DFT results

crystal  system  functional  remark  result
H_i at the Si₃N₄/Al₀.₂₅Ga₀.₇₅N interface for both polarities of Al₀.₂₅Ga₀.₇₅N  5.0 Å into the amorphous Si3N4 from interface 1, the metal face, (0001), of Al0.25Ga0.75N against Si3N4, bonded to 1 N at charge +1, bonded to 1 Si at charge -1  HSE06  one site in one model; a metastable level; this method missed its lab check; includes rebonding  vertical transition level relative to the valence band maximum of Al₀.₂₅Ga₀.₇₅N, q = 0 → -1 2.89 eV; relaxation energy after the vertical transition from charge 0 to -1 1.34 eV; vertical transition level relative to the valence band maximum of Al₀.₂₅Ga₀.₇₅N, q = -1 → 0 0.60 eV; relaxation energy after the vertical transition from charge -1 to 0 0.96 eV; mass-weighted distortion ΔQ (0/-1) 2.9 amu^½ Å
interstitial H near the Al₂O₃/Al₀.₂₅Ga₀.₇₅N(0001) interface  4.6 Å into the Al0.25Ga0.75N from interface 1, the Ga face, (0001), of Al0.25Ga0.75N against Al2O3, bonded to 1 N at charge +1, bonded to 1 Al + 2 Ga at charge -1  HSE06  one site in one model; a metastable level; the H stays a proton, with its electrons on the stack's own atoms; its depth differs with its charge; this method missed its lab check; includes rebonding  vertical transition level relative to the valence band maximum of Al₀.₂₅Ga₀.₇₅N, q = -1 → 0 1.01 eV; relaxation energy after the vertical transition from charge -1 to 0 1.09 eV; mass-weighted distortion ΔQ (0/-1) 5.6 amu^½ Å